First-principles data

r2SCAN predicts that B2NP [P3m1] has a theoretical smallest direct gap of 1.162 eV.

PBEsol gives AgAlO2 [Pna21] (-3.6% biaxial strain in the (001) plane, other dimensions held) (remark: doubtful) a static permittivity of 9.

SevenNet-l3i5 (machine-learned potential) gives ordered YSc0.5In0.5N2 [Cmmm] (-2% uniaxial strain along [010]) (remark: without LO-TO splitting) a top optical phonon of 590 cm⁻¹.

HSE06 gives Ba3Al2MoO9 [P-3m1] (at 2 GPa) a lowest optical phonon at the zone centre (negative if imaginary) of 83.87 cm⁻¹.

r2SCAN gives MgCd5Se2Te4 [P3m1] a volume of 33 Å³ per atom.

PET-OMat-S (machine-learned potential) gives In2Al2NSb3 [Pmm2] a bulk modulus of 54 GPa.

r2SCAN gives SnIrF6 [R-3] (on the lattice of PbIrF6) (remark: without LO-TO splitting) a top optical phonon of 471 cm⁻¹.

SOGGA gives PtPdSn4 [P4/mmm] (remark: without LO-TO splitting) a top optical phonon of 175 cm⁻¹.

LDA predicts that Ti3N4 [R-3m] has a volume of 10 Å³ per atom.

HSE06 predicts that BeAgAuGeO4 [I-4] (remark: doubtful: the cell and its end members may not have kept one structure) has an energy of mixing from BeAg2GeO4 and BeAu2GeO4 in the I-4 structure of -4.207 meV/atom.

SevenNet-0 (machine-learned potential) predicts that InGa3NAs3 [Pm] (+3% biaxial strain in the (010) plane) has an energy relative to the unstrained cell of 9.619 meV/atom and a mean in-plane stress, positive in tension of 2.256 GPa.

HSE06 predicts that Pb6S5 [C2/m] (+2% biaxial strain in the (001) plane) has a volume of 28 Å³ per atom.

PBEsol gives ScLiS2 [R3m] a volume of 19 Å³ per atom.

HSE06 predicts that NbMo7 [Im-3m] has a density of states within about 0.2 eV of the Fermi level of 0.414 states/eV per atom.

MACE-MPA-0 (machine-learned potential) predicts that ScGa3Al2 [P-3m1] (remark: doubtful: it relaxed to a cell whose proportions differ from the given one's by over 8%) has a bulk modulus of 69 GPa.

PET-OMat-S (machine-learned potential) gives Y2Pt2In [Immm] an energy of formation of -1.0 eV per atom.

PBEsol gives MoPt2-type VNi2 (-0.8% biaxial strain in the (001) plane) a lowest optical phonon at the zone centre (negative if imaginary) of 196.7 cm⁻¹.

MACE-MPA-0+D3(BJ) (machine-learned potential) predicts that Zn2GeTe4 [I-42m] (+0.75% uniaxial strain along [100]) has an energy relative to the unstrained cell of 0.096 meV/atom and a uniaxial stress, positive in tension of 0.132 GPa.

r2SCAN predicts that CaPdGaGe [R3m] has a lattice constant a of 4.246 Å, a lattice constant c of 16.09 Å, a density of 5.727 g/cm³ and a mean distance to the nearest neighbour of 2.660 Å.

Hartree-Fock gives ZrTiPdPtSi2 [I212121] a bulk modulus of 166 GPa.

AM05 gives TaW5Mo2 [I4/mmm] a density of states within about 0.2 eV of the Fermi level of 0.451 states/eV per atom.

HSEsol predicts that In4RhCu [I422] has a lowest optical phonon at the zone centre (negative if imaginary) of 83.72 cm⁻¹.

r2SCAN+rVV10+SOC predicts that CaPdGa6 [P4/mmm] has a density of states within about 0.2 eV of the Fermi level of 0.239 states/eV per atom.

HSE06 predicts that Rb2PtSe2 [Immm] has a theoretical band gap of 2.0 eV.

PBEsol predicts that Ba3Y [Fm-3m] has an energy of formation of 0.2 eV per atom.

r2SCAN+D3(BJ)-ATM predicts that Na2YCuI5Br [P1] has an energy of formation of -1.5 eV per atom.

SOGGA predicts that LiSnAs [R-3m] (-3% biaxial strain in the (10-10) plane) has an energy relative to the unstrained cell of 11.11 meV/atom and a mean in-plane stress, positive in tension of -2.752 GPa.

r2SCAN+D3(BJ) gives BiP5 [Cm] an energy of formation of 0.1 eV per atom.

LAK gives Ta2NbMo3 [R-3m] (on the lattice of Hf2NbMo3) a density of states within about 0.2 eV of the Fermi level of 0.596 states/eV per atom.

PET-OMat-S (machine-learned potential) gives MgCdHgTe3 [P3m1] a bulk modulus of 34 GPa.

MACE-MPA-0 (machine-learned potential) gives ordered In0.5Al0.5P [Pmmn] an energy of formation of -0.2 eV per atom.

r2SCAN+D3(BJ)-ATM gives Zr2PdAl3 [R-3m] (+3% uniaxial strain along [1-100]) a density of states within about 0.2 eV of the Fermi level of 0.871 states/eV per atom, an energy relative to the unstrained cell of 10.01 meV/atom and a uniaxial stress, positive in tension of 6.082 GPa.